Calculated properties

When CaSrHf2O6 [Amm2] is calculated with GGA-PBE (remark: without LO-TO splitting), the ω<sub>max</sub>(Γ) is 777 cm^-1.
When rutile MoO<sub>2</sub> [#136] is calculated with PBE+D3(BJ)-ATM, the DOS near E<sub>F</sub> (about ±0.2 eV) is 0.317 states/eV per atom, the spin polarization ratio near the Fermi energy is 59.91 % and the highest spin magnetic moment among all atomic sites is 1.127 Bohr magnetons.